Calculated properties

According to PBE, the (0001) surface of beta-Sn3N4 in P63/m (3.5 Å film) has an electron affinity of 4.91 eV. At the WC level, a magnesium atom occupying an indium lattice site (Mg_In) in CuAu-type In0.5Ga0.5P (1 in every 8 substituted) (remark: doubtful: it includes the strain energy of another functional's geometry) shows a substitution energy of 0.12 eV. According to PET-OMat-S (machine-learned potential), PdNiGe2 (010) in No. 11 (thickness t = 5.3 Å) has a surface energy of 1.09 J/m2. According to PBE, rutile VO2 (100) in No. 136 (thickness t = 9.1 Å) (remark: doubtful: it includes the strain energy of another functional's geometry) has a surface energy of 0.59 J/m2.